First-principles data

| crystal | symmetry | system | functional | remark | result |
|---|---|---|---|---|---|
| Cu8O2SeS | F-43m | - | GGA-PBEsol | - | formation enthalpy -0.14 eV atom⁻¹ |
| Sr2FeH6 | Fm-3m | neutral Fe interstitial, 36-atom cell, from the pure elements | r2SCAN+rVV10 | doubtful: it includes the strain energy of another functional's geometry | energy of formation 2.67 eV |
| In2SeS | R3m | - | PBE+D3(BJ) | - | harmonic mean of the directional hole effective masses 0.170 m0 |
| MnIn2O4 | I4_1/amd | point defect F_O, 1 of 16 replaced | r²SCAN | - | computed largest spacing between adjacent energy levels near the Fermi level 0.714 eV; computed gap between the highest occupied and lowest unoccupied levels 0.000 eV |
| rock-salt aluminum nitride(1 1 0) slab | - | thickness t = 5.7 Å | SCAN | - | specific surface energy 3.43 J/m^2 |
| CrNbS4 | Cm | 2D form, layer count 1 | PBE+D3(BJ) | - | mean nearest-neighbor separation 2.344 Å; geometric thickness (center to center of the outermost atoms) 3.151 Å; unit cell dimension a 3.184 Å; cell parameter along the b axis 5.497 Å |
| YNbO4 (yttrium niobate) | P2/c | (0 0 1) surface plane, thickness t = 7.9 Å | GGA-PBE | - | ionization energy 7.00 eV |
| CdHgBr4 | P-4m2 | Te substituting for Br (next to 2 Hg), under +0.75% of biaxial strain in the (001) plane, 1 in 16 | PBE+D3(BJ) | - | total spin magnetic moment of the cell 1 μ_B; largest local spin magnetic moment μ_spin 0.437 μ_B |
| Al4GeO8 | C2/m | - | GGA-PBEsol | - | CBM effective mass 0.41 m0 |
| cubic spinel germanium nitride | - | - | GGA-PBE | - | cell volume per atom 10.3 Å³ per atom |
| TiZrCN | R3m | neutral N-on-C antisite, 28-atom cell, from the pure elements | r²SCAN | - | energy of formation -1.87 eV |
| GeSi3O8 | Cmmm | Al substituting for Si (site 2 of 2), 1 in 6 | PET-OMat-S (machine-learned potential) | - | energy of substitution 0.93 eV |
| TaMo3S8 | P-6m2 | N substituting for S (site 1 of 4), 3.12% N | r2SCAN+D3(BJ) | - | average DOS within approximately ±0.4 eV of the Fermi level 0.169 states/eV per atom |
| Al2NP | P3m1 | (11-20) surface, 6.9 Å film | r²SCAN | - | electron affinity (EA) 3.50 eV |
| IrCu | P4/mmm | neutral Ir vacancy, 32-atom cell, Cu-rich | GGA-PBEsol | - | energy of formation 1.17 eV |
| In3Al3AsP5 | Cm | - | GW (G0W0 from PBE) | - | computed E_gap 2.18 eV |